α-cristobalite SiO2(101) with 4.9 single silanols per nm², etch step (*O)3SiF + CH3F(g) → (*O)2SiF2 + *OCH3 (CH3F breaking the Si-O back bond), 1.63 nm² cell; r²SCAN+rVV10; energy of the highest occupied state of the initial slab, referenced to vacuum: -8.21 eV; E$_{LUMO}$ − E$_{vac}$ of the slab before reaction: -1.53 eV; change in outward dipole moment per cell from the initial surface to the transition state: 0.24 e Å
bare copper(111), reaction [C2F3O2]* + HfCp(NMe2)3 → NMe2* + [C2F3O2]Hf(C5H5)(NMe2)2* (HfCp(NMe2)3 = (cyclopentadienyl)tris(dimethylamido)hafnium) at a full inhibitor layer of CF3COOH (bound by CF3COOH → C2O2F3* + ½ H2; 6.1 per nm²), lateral cell area: 1.48 nm²; rev-vdW-DF2//r²SCAN+rVV10 (remark: not checked against measurements; a surface atom is drawn up, over an unknown barrier; an unconfirmed saddle; its electronic state is in doubt); transition-state level, with the zero of energy at the separated reactants: 1.18 eV
bare Ru(0001), Br atom (bonded to H, and to Ru of the surface) of intact adsorbed HBr, coverage 0.99 per nm²; r²SCAN ΔSCF on r²SCAN+rVV10 geometries (remark: at best metastable, as a reacted form is lower); Br 3d5/2 XPS peak position on a Fermi-referenced binding-energy scale calibrated with one measured line: 70.64 eV
clean (111) surface of iridium, N atom (bonded to 2 C and Hf; one of 2 alike) of intact adsorbed Hf(NMe2)4, θ = 0.98 nm⁻²; r²SCAN ΔSCF on r²SCAN+rVV10 geometries (remark: its lab check passed, but had no case like this); N 1s XPS peak position on a Fermi-referenced binding-energy scale calibrated with one measured line: 397.37 eV
PH adsorbed on the Co/Si-terminated CoSi(100) surface; RPBE//rev-vdW-DF2 (remark: the same calculation in rev-vdW-DF2 missed its lab check; some starts fell apart, so it may be short-lived); ΔE$_{form}$ (ref. PH$_{3}$(g) and H$_{2}$(g)): -0.63 eV
rock-salt MgO Σ3 (11$\bar{1}$)/($\bar{1}$$\bar{1}$5)[1$\bar{1}$0] asymmetric tilt grain boundary; PBEsol (remark: not checked against measurements); W$_{sep}$: 1.95 J/m^2
surface reaction Mo(PF$_{3}$)$_{5}$_ads → Mo(PF$_{3}$)$_{4}$_ads + PF$_{3}$_ads on Mo$_{3}$Si(110), Si termination; r²SCAN+rVV10//rev-vdW-DF2 (remark: this method puts whole depositions too far uphill; a ligand is bound by another atom than usual); Δ$_{r}$E for separately adsorbed species: -1.74 eV
a-InGaZnO$_{4}$ model prepared by cooling at 270 K/ps, In atom (bonded to 5 O; 3.48 Å from the defect) at interstitial H (charge -1; as H on metal; nearest metals Ga at 1.8 Å, Zn at 1.8 Å, Zn at 2.0 Å, Ga at 2.7 Å and In at 3.5 Å); HSE06 on r²SCAN geometries (remark: such values missed their lab check, which had only other elements; a learned potential made the glass; usually not the lowest form at this charge); quadrupole coupling constant C_Q of ¹¹⁵In: -200 MHz